Calculated properties

Compound, System, Functional, Result
the second intermediate in the aqueous cleavage of the Si-Si bond of Si(SiH3)(OH)F-SiH3 (a cluster model of silicon) by F⁻, "3 further explicit waters, etchant at 1 mol/L, associative path; at this point: with the bond broken and a new group on the center", ωB97M-V/SMD//B3LYP-D4, IAO charge on the central Si atom 1.64 e; IAO charge on the leaving Si -0.29 e
intermediate in the aqueous cleavage of the Si-Si bond of SiH2(OH)-Si(GeH3)3 (a cluster model of SiGe) by water, "3 further explicit waters, in pure water, direct path with no adduct; at this point: with the bond broken and a new group on the center", ωB97M-V/SMD//B3LYP-D4, IAO charge on the central Si atom 1.38 e; IAO charge on the leaving Si -0.35 e
"transition state 3 of the SiH2(OH)-Ge(GeH3)3 + OH⁻ reaction in water (Si–Ge scission pathway, cluster model of SiGe)", "3 further explicit waters, etchant at 1 mol/L, associative path; at this point: H transfer", ωB97M-V/SMD//B3LYP-D4, IAO charge on the central Si atom 1.34 e; IAO charge on the leaving Ge -0.23 e
the third transition state in the aqueous cleavage of the Si-Si bond of Si(GeH3)(SiH3)(OH)-SiH3 (a cluster model of SiGe) by OH⁻, "3 further explicit waters, etchant at 1 mol/L, associative path; at this point: H transfer", ωB97M-V/SMD//B3LYP-D4, IAO charge on the central Si atom 1.10 e; IAO charge on the leaving Si -0.05 e